Computed values

* gaseous Mo(vtms)(CO)4, name: tetracarbonyl(vinyltrimethylsilane)molybdenum: ωB97M-V//ωB97X-D3(BJ) (remark: not checked against measurements; a structure keeps a stray imaginary mode) vertical ionization energy 7.41 eV, vertical first electron affinity 0.47 eV, adiabatic electron affinity (AEA) 1.41 eV
* gaseous WCl2Br3, name: tribromodichlorotungsten: CCSD(T)//ωB97X-D3(BJ) (remark: not checked against measurements) vertical ionization energy 8.42 eV, AIE 8.35 eV, vertical first electron affinity 3.21 eV, adiabatic electron affinity (AEA) 3.55 eV, vertical electron detachment energy of the anion 3.62 eV
* gaseous Cr(CO)5(SMe2), name: pentacarbonyl(dimethyl sulfide)chromium: PBE0-D3(BJ)//ωB97X-D3(BJ) (remark: not checked against measurements; the double hybrid and the other functionals disagree) vertical ionization energy 7.51 eV, AIE 7.26 eV
* gaseous ScEt3, name: triethylscandium: B2GP-PLYP-D3(BJ)//ωB97X-D3(BJ) (remark: not checked against measurements) vertical ionization energy 7.77 eV, AIE 7.09 eV, adiabatic electron affinity EA_ad (anion undergoes rearrangement) 0.37 eV, VDE (rearranged anion) 0.76 eV
* gaseous Se(tBu)2, name: bis(tert-butyl)selenium: ωB97M-V//ωB97X-D3(BJ) vertical ionization energy 7.77 eV
* gaseous InMe(OtBu), name: (tert-butoxo)(methyl)indium: CCSD(T)//ωB97X-D3(BJ) (remark: not checked against measurements) vertical ionization energy 7.21 eV, AIE 6.33 eV, vertical first electron affinity 1.41 eV, adiabatic electron affinity (AEA) 1.82 eV, vertical electron detachment energy of the anion 2.02 eV